First-principles data

The etch step HF(g) → F (on 1 Y) + H (on 1 O) (HF splitting its H-F bond, starting over Y and O) on hydroxylated bixbyite Y2O3(111), with 3.1 bridging OH per nm² (1.94 nm² cell) was studied in r²SCAN+rVV10 (remark: not checked against measurements; no saddle was found), where its ΔE‡ relative to the initial state equals 0.00 eV.
Within HSE06-D3(BJ)//r²SCAN+rVV10, the reaction BCl3(g) → BCl2* + Cl* (dissociative adsorption) at the two atoms of the upper terrace's last dimer (bare Si and bare Si) on stepped Si(001)-(2×1) with rebonded SB steps, H-terminated except at the reaction site (surface supercell of 4.73 nm²) (remark: r2SCAN+rVV10 missed its lab check on barriers; a bare dimer is flat rather than buckled in some state; a barrierless path may exist) is found to have an activation barrier relative to the adsorbed state of -0.01 eV, an ETS − E(separated reactants) of -0.43 eV, an Ea,rev of 2.00 eV and an Ea,overall (largest energy increase from any state to a later one) of 0.00 eV.